Simulation summary

[r²SCAN] RhPt6Au in C2/m: plasma frequency = 5.37 eV, rms Fermi velocity = 3.86 ×10⁵ m/s, resistivity times mean free path = 7.94 ×10⁻¹⁶ Ω m², lowest plasma frequency = 5.01 eV, highest plasma frequency = 5.62 eV, resistivity times mean free path along best axis = 7.21 ×10⁻¹⁶ Ω m²
[r²SCAN] Cr1 Cu2 Pt8 in C2/m: plasma frequency = 2.57 eV, rms Fermi velocity = 2.08 ×10⁵ m/s, resistivity times mean free path = 18.0 ×10⁻¹⁶ Ω m², lowest plasma frequency = 2.46 eV, highest plasma frequency = 2.67 eV, resistivity times mean free path along best axis = 16.2 ×10⁻¹⁶ Ω m²
[r²SCAN] V2Co2Zn in P4/mbm: plasma frequency = 2.45 eV, rms Fermi velocity = 2.42 ×10⁵ m/s, resistivity times mean free path = 22.1 ×10⁻¹⁶ Ω m², lowest plasma frequency = 2.16 eV, highest plasma frequency = 2.94 eV, resistivity times mean free path along best axis = 15.9 ×10⁻¹⁶ Ω m²
[r²SCAN] Cr3 Ir5 in I4/mmm: plasma frequency = 4.44 eV, rms Fermi velocity = 3.95 ×10⁵ m/s, resistivity times mean free path = 10.6 ×10⁻¹⁶ Ω m², lowest plasma frequency = 2.90 eV, highest plasma frequency = 5.03 eV, resistivity times mean free path along best axis = 8.35 ×10⁻¹⁶ Ω m²
[r²SCAN] Ca2MgCu2 in Immm: plasma frequency = 5.29 eV, rms Fermi velocity = 6.32 ×10⁵ m/s, resistivity times mean free path = 12.0 ×10⁻¹⁶ Ω m², lowest plasma frequency = 4.68 eV, highest plasma frequency = 5.57 eV, resistivity times mean free path along best axis = 10.8 ×10⁻¹⁶ Ω m²
[r²SCAN] Sr2Cu9Al in Cmmm: plasma frequency = 5.25 eV, rms Fermi velocity = 6.01 ×10⁵ m/s, resistivity times mean free path = 12.2 ×10⁻¹⁶ Ω m², lowest plasma frequency = 4.28 eV, highest plasma frequency = 6.16 eV, resistivity times mean free path along best axis = 9.28 ×10⁻¹⁶ Ω m²
[r²SCAN] Mg3Ni2Ir3B in P-62m: plasma frequency = 4.07 eV, rms Fermi velocity = 3.79 ×10⁵ m/s, resistivity times mean free path = 12.8 ×10⁻¹⁶ Ω m², lowest plasma frequency = 3.19 eV, highest plasma frequency = 5.41 eV, resistivity times mean free path along best axis = 7.43 ×10⁻¹⁶ Ω m²
[r²SCAN] As1 La1 Pt1 in P6_3/mmc: plasma frequency = 1.95 eV, rms Fermi velocity = 4.18 ×10⁵ m/s, resistivity times mean free path = 56.7 ×10⁻¹⁶ Ω m², lowest plasma frequency = 1.25 eV, highest plasma frequency = 2.23 eV, resistivity times mean free path along best axis = 45.4 ×10⁻¹⁶ Ω m²